Calculated properties

compound & symmetry & case & functional & remark & result \\
\hline
the gas-phase dissociation GeMeF2⁻ → GeF2⁻ + CH3 & - & - & ωB97M-V//ωB97X-D3(BJ) & not checked against measurements & dissociation energy at 0 K 2.76 eV \\
aqueous SiH(SiH$_3$)$_2$-SiH$_3$ + H2O reaction assisted by HF (Si–Si cleavage in a cluster model of silicon) & - & direct reaction in 1 M etchant without forming an adduct, 3 extra explicit solvent waters & LC-ωPBE-D3(BJ)/SMD//B3LYP-D4 & this method missed its lab check; the change with temperature is unreliable & log10 of the Eyring rate per bond in s⁻¹ (80 °C, 1 mol/L of etchant) -12.7 \\
gas-phase EI fragmentation pathway MnO$_2$Cl + e⁻ → MnO$_2$ + Cl⁺ + 2e⁻ & - & - & PBE0-D3(BJ)//ωB97X-D3(BJ) & not checked against measurements; a ground state's spin is unsure & thermochemical threshold energy at 0 K 16.13 eV \\
In-Ga-Zn oxide (amorphous, 1:3:2 metal atomic ratio) & - & O atom (bonded to 1 In, 2 Ga and 1 Zn; 2.83 Å from the defect) at an O vacancy holding one H (charge -1; as H on metal; the missing O was bonded to 3 Ga and 1 Zn; nearest metals Ga at 2.0 Å, Ga at 2.2 Å, Ga at 2.4 Å, Zn at 2.4 Å and Ga at 3.0 Å) & HSE06 on r²SCAN geometries & such values missed their lab check; a learned potential made the glass; it may ionize in a larger cell; metals trap two of the electrons, and in HSE06 such forms are almost never as stable as charge +1; includes a lasting rearrangement of the glass & quadrupole coupling C_Q of ¹⁷O 1.65 MHz \\
the gas-phase reaction In(SiMe3)3 → In(SiMe3)2 + SiMe3 & - & - & CCSD(T)//PBE0-D3(BJ) & not checked against measurements & bond dissociation enthalpy at 298 K 253.6 kJ/mol \\
gaseous Fe(allyl)2⁺ & - & quartet, rearranged, cation of: bis(allyl)iron & ωB97X-D3(BJ) & - & shortest Fe-C distance 2.132 Å \\
corundum-type Ga$_2$O$_3$ & - & nickel on the gallium site (NiGa), each chemical potential set to the energy per atom of the pure element & HSE06 hybrid DFT & a hybrid suits this metal reservoir poorly; not checked against measurements & formation energy with Fermi level in mid gap 2.14 eV; most stable charge with Fermi level in mid gap -1 e; formation energy with Fermi level at valence band top (charge +3) 1.17 eV; formation energy with Fermi level at valence band top (charge +2) 1.18 eV; formation energy with Fermi level at valence band top (charge +1) 1.31 eV; formation energy with Fermi level at valence band top (charge 0) 2.69 eV \\
a-InGaZnO$_4$ (cooling rate 270 K/ps) & - & O atom (bonded to 1 In, 1 Ga and 1 Zn; 3.82 Å from the defect) at interstitial H (charge +1; as a hydroxyl; nearest metals Zn at 2.4 Å, In at 2.6 Å, Ga at 2.6 Å, In at 2.8 Å and In at 2.9 Å) & HSE06 on r²SCAN geometries & such values missed their lab check; a learned potential made the glass & quadrupole coupling C_Q of ¹⁷O -5.42 MHz \\
amorphous TiO$_2$ with 4.1 OH/nm² & - & reaction O-H* + Hf(NMe2)4 → O-Hf(NMe2)3* + HNMe2 (Hf(NMe2)4 = tetrakis(dimethylamido)hafnium) at a full inhibitor layer of 3-hexyne (bound by hexyne + H* → C6H11*; 2.7 per nm²), lateral cell area: 1.46 nm² & r²SCAN+rVV10 & not checked against measurements; an unconfirmed saddle; one patch of a glass that a learned potential made & transition-state energy (relative to the separated reactants) 0.13 eV; activation barrier (from the adsorbed state) 0.80 eV; shift of the transition-state energy by the inhibitor (inhibited less uninhibited surface, each at its best site) 2.32 eV \\
CH$_3$C(O)$_2$CHC(CH$_3$)O* → acac* + O* on the Ru(10$\bar{1}$5) surface & - & acac: acetylacetonate & harmonic transition-state theory on rev-vdW-DF2 & this method missed its lab check on barriers & log10 of the forward rate constant in s⁻¹ (200 °C) 8.3; log10 of the forward rate constant in s⁻¹ (300 °C) 9.2; log10 of the forward rate constant in s⁻¹ (400 °C) 9.9; log10 of the backward rate constant in s⁻¹ (300 °C, per site at unit coverages) -0.4 \\
Si & Fd$\bar{3}$m, cubic & ordered Sn-for-Si substitution (1 per 8 Si sites), P$\bar{4}$3m Si$_7$Sn cell, zero net charge, (111)[11$\bar{2}$] shear deformation with all other strains free to relax & r2SCAN meta-GGA & - & shortest Si-Sn distance (among the unstrained crystal's neighbours, at the highest stress) 2.53 Å; longest Si-Sn distance (among the unstrained crystal's neighbours, at the highest stress) 2.61 Å; shortest Si-Si distance (among the unstrained crystal's neighbours, at the highest stress) 2.34 Å; longest Si-Si distance (among the unstrained crystal's neighbours, at the highest stress) 2.44 Å \\
B- and P-doped silica glass with B:P:Si = 3:2:14 (simulated as Si$_{28}$B$_6$P$_4$O$_{75}$) & - & one Xe atom, at one supercell's bottleneck, with a closest Xe–O contact of 2.83 Å and its centre 1.57 Å from the nearest atom of the empty host & PBE0-D3(BJ) on r²SCAN+rVV10 geometries & not checked against measurements; the glass is a bond-switching model; a lower path may be missing & barrier to permeation (highest point of the easiest path through the glass, relative to the free gas) 2.46 eV; barrier to diffusion (highest point of the easiest path through the glass, relative to the lowest site) 2.49 eV \\
gaseous IrOI & - & name: iodooxoiridium & CCSD(T)//ωB97X-D3(BJ) & not checked against measurements; a ground state's spin is unsure; spin-contaminated & adiabatic electron affinity 2.70 eV \\
Al$_3$Ti intermetallic & I4/mmm, tetragonal & aluminum antisite on the titanium site (AlTi), D0₂₂ phase & LAK + defect scattering theory & not checked against measurements & residual resistivity in the dilute limit (averaged over directions) 28.1 μΩ cm per at.% \\
2×1-reconstructed clean Si(001) & - & reaction PH3(g) → PH2* + H* (dissociative adsorption) at the two atoms of one dimer (bare Ge and bare Ge), 2.36 nm² slab cell & transition-state theory on HSE06-D3(BJ)//r²SCAN+rVV10 & r2SCAN+rVV10 missed its lab check on barriers; the adsorbed state is at another site & log10 of the rate constant of crossing the barrier in s⁻¹ (from the adsorbed state, 400 °C) 4.1; log10 of the rate constant of crossing the barrier in s⁻¹ (from the adsorbed state, 600 °C) 6.1; log10 of the rate constant of crossing the barrier in s⁻¹ (from the adsorbed state, 800 °C) 7.3; log10 of the rate constant of crossing the barrier in s⁻¹ (from the adsorbed state, 1000 °C) 8.1 \\
unsupported 6-cation-layer Hf$_{0.5}$Zr$_{0.5}$O$_2$ (010) slab cleaved from the monoclinic P21/c phase & - & bare, with alternating planes of hafnium and zirconium & r²SCAN on r²SCAN+rVV10 geometries & not checked against measurements & surface energy (mean of both faces) 1.47 J/m²; energy relative to the bulk monoclinic (P21/c) phase 404.7 meV per cation; magnitude of the difference between its faces' vacuum levels 0.02 eV \\